AlN(0001), with three F for every four top Al atoms, surface Al atom (bonded to 3 N; 2.0 Å below the adsorbate-free surface's top heavy atom) beside intact adsorbed SiH2Cl2, coverage 1.00 per nm² by r2SCAN ΔSCF on r2SCAN+rVV10 geometries (remark: its lab check passed, but had no case like this; the slab has an unscreened polarization field; at best metastable, as a reacted form is lower; a bond of the surface opens) → final-state (screening) part of the Al 2p3/2 shift (relative to the substrate's own line) 0.21 eV